Calculated properties

When a (110)-oriented tetragonal MoN9 surface (I4/m) is calculated with DFT-r2SCAN, the work function Φ is 4.2 eV.
We ran DFT-r2SCAN on the (102) surface of DyPtAu (Pnma) and found that its work function Φ is 4.3 eV.
We ran DFT-r2SCAN on a (210)-oriented orthorhombic Pd2Te surface (Pnma) and found that its work function Φ is 4.7 eV.
We ran DFT-r2SCAN on a (101)-oriented tetragonal Mn2PtRh surface (I4/mmm) and found that its work function Φ is 4.1 eV.
We ran DFT-r2SCAN on a (101)-oriented tetragonal C3MnTh2Y surface (P4/mmm) and found that its work function Φ is 3.0 eV.
We ran DFT-r2SCAN on a (021)-oriented orthorhombic La3Ni4 surface (Cmcm) (spin polarization neglected) and found that its work function Φ is 2.6 eV.
When a (023)-oriented orthorhombic BMnTc2 surface (Cmcm) is calculated with DFT-r2SCAN, the work function Φ is 4.6 eV.
We ran DFT-r2SCAN on a (105)-oriented tetragonal As6Ba3Fe4Pd2 surface (I4/mmm) and found that its work function Φ is 3.4 eV.
When the (2-10) surface of Ti6VO12 (P1) is calculated with DFT-r2SCAN, the work function Φ is 4.0 eV.
When a (101)-oriented tetragonal triniobium aluminide surface (P42/n) is calculated with DFT-r2SCAN, the work function Φ is 4.3 eV.
We ran DFT-r2SCAN on a (311)-oriented monoclinic Ni2Pd7Sb surface (C2/m) and found that its work function Φ is 4.8 eV.
When a (112)-oriented orthorhombic HfZn3 surface (Cmcm) is calculated with DFT-r2SCAN, the work function Φ is 4.3 eV.
When a (102)-oriented orthorhombic CaHgSn surface (Pnma) is calculated with r2SCAN+rVV10, the work function Φ is 3.6 eV.
In the lab, CoSi (P213) shows a work function of 4.87 eV (polycrystal). We ran DFT-r2SCAN on the (011) surface of CoSi (P21/c) (no spin) and found that its work function Φ is 5.0 eV.
We ran DFT-PBEsol on a (010)-oriented orthorhombic BOTi3 surface (Pnma) and found that its work function Φ is 3.5 eV.
When a (001)-oriented tetragonal Pt3W surface (I4/mmm) is calculated with DFT-r2SCAN, the work function Φ is 4.5 eV.
We ran DFT-r2SCAN on a (110)-oriented orthorhombic Al2FeRh surface (Pmmn) and found that its work function Φ is 4.8 eV.
When a (01-11)-oriented trigonal GaGeLi2 surface (P-3m1) is calculated with DFT-PBEsol, the work function Φ is 3.3 eV.
We ran DFT-r2SCAN on a (131)-oriented orthorhombic Hf3Se surface (Cmcm) and found that its work function Φ is 3.8 eV.
We ran DFT-r2SCAN on the (100) surface of Cu2AuSn (Pmmn) and found that its work function Φ is 4.5 eV.
We ran DFT-r2SCAN on a (010)-oriented orthorhombic CrFe3O8 surface (Cmmm) and found that its work function Φ is 6.5 eV.
We ran DFT-r2SCAN on a (012)-oriented orthorhombic Fe2Ni surface (Pnma) and found that its work function Φ is 4.6 eV.
We ran DFT-r2SCAN on the (100) surface of ScAuGe (F-43m) and found that its work function Φ is 3.9 eV.
We ran DFT-r2SCAN on a (10-13)-oriented hexagonal Co3Pd2V surface (P-62m) and found that its work function Φ is 4.3 eV.